Calculated properties

- ordered Hf<sub>0.75</sub>Zr<sub>0.25</sub>O<sub>2</sub> in R-3m, #166, under 5 GPa pressure: PBEsol hole conductivity effective mass (directional harmonic mean) 0.705 m_0
- SrMg2P2O8 in R-3, on the lattice of SrMg2As2O8: PBEsol (remark: doubtful) hole conductivity effective mass (directional harmonic mean) 2.731 m_0
- Sc<sub>2</sub>SeTe<sub>2</sub> in R3m, #160, under biaxial strain of +2.4% in the (0001) plane, other dimensions fixed: r2SCAN+rVV10 hole conductivity effective mass (directional harmonic mean) 0.606 m_0, strain-induced change in total energy 10.00 meV atom⁻¹, ⟨σ<sub>∥</sub>⟩ (tension positive) 2.362 GPa
- Ge<sub>2</sub>Bi<sub>2</sub>Se<sub>5</sub>, sheet: revTPSS (remark: doubtful) hole conductivity effective mass (directional harmonic mean) 0.894 m_0
- SrTeWO6 in P3, on the lattice of BaTeWO6: r2SCAN (remark: doubtful: two programs disagree under PBEsol) hole conductivity effective mass (directional harmonic mean) 5.610 m_0
- CdHg3Zn4S8 in P3m1: SOGGA hole conductivity effective mass (directional harmonic mean) 0.243 m_0
- Al<sub>2</sub>SSe<sub>2</sub> in I4<sub>1</sub>md, #109: TM hole conductivity effective mass (directional harmonic mean) 0.523 m_0
- Pb3O4 in Pbam, -0.5% uniaxial strain along [100]: optB88-vdW hole conductivity effective mass (directional harmonic mean) 0.535 m_0